DFT results

Task: estimate the HSE06 result for the MoSi<sub>2</sub>O<sub>6</sub> (001) surface (#15) (film 4.9 angstroms in thickness).
Answer: electron affinity χ 3.8 eV